DFT results

Within PBE+U, Mn5O8 (C2/m) is found to have an energy of formation of -1.90 eV/atom.

PtBaF6 (R-3) was studied in r2SCAN meta-GGA, where its energy of formation equals -2.68 eV/atom.

Cs2Ni3Sb4 (Cmcm) was studied in r2SCAN meta-GGA, where its energy of formation equals -0.24 eV/atom.

Within r²SCAN+rVV10, CuRbO2 (Cmcm) is found to have an energy of formation of -1.16 eV/atom.

Ba2IrO5 (P4/mmm) was studied in r²SCAN+rVV10, where its energy of formation equals -2.04 eV/atom.

SnBa4S5 (R-3m) was studied in r2SCAN meta-GGA, where its energy of formation equals -1.99 eV/atom.

Within r2SCAN meta-GGA, ZrNbAl4 (F-43m) is found to have an energy of formation of -0.47 eV/atom.

Within DFT (PBE), PbIrO3 (Fd-3m) is found to have an energy of formation of -0.89 eV/atom.

Within r2SCAN meta-GGA, Sn2AuPd3Sb6 (R-3) is found to have an energy of formation of -0.24 eV/atom.

NaAlVO4 (Cmc21) was studied in r2SCAN meta-GGA, where its energy of formation equals -2.70 eV/atom.

Within DFT (PBE), Be2CaN2 (Fddd) is found to have an energy of formation of -1.01 eV/atom.

Fe4NbAs2 (P4_2/mnm) was studied in r2SCAN meta-GGA, where its energy of formation equals -0.10 eV/atom.

Hf3InH (Pm-3m) was studied in DFT (PBE), where its energy of formation equals -0.23 eV/atom.

Within r²SCAN+rVV10, MgCu2O4 (I4_1/a) is found to have an energy of formation of -1.34 eV/atom.

Within r²SCAN+rVV10, Rb2CoSe2F (P-3m1) is found to have an energy of formation of -1.41 eV/atom.

NbLi3SeS3 (I-43m) was studied in HSEsol, where its energy of formation equals -1.27 eV/atom.